Calculated properties

| formula | symmetry | functional | result | lab value |
|---|---|---|---|---|
| Ag2 Ba1 Se4 Si1 | I-42m, no. 121 | GW (G₀W₀@r2SCAN) | calculated E_g^dir 2.29 eV; calculated electronic band gap E_g with SOC included 1.51 eV; calculated spin-orbit-corrected direct band-gap energy 2.29 eV | band gap 1.83 eV (tetragonal) |
| Cu2O | Cmcm | GW (G₀W₀@r2SCAN) | calculated E_g^dir 2.00 eV; quasiparticle residue at the top of the valence band 0.68; Z_CBM 0.70; calculated electronic band gap E_g with SOC included 1.66 eV; calculated spin-orbit-corrected direct band-gap energy 2.00 eV | Cu2O (Pn-3m): band gap 2.2 eV (direct), band gap 2.2 eV (0 K) |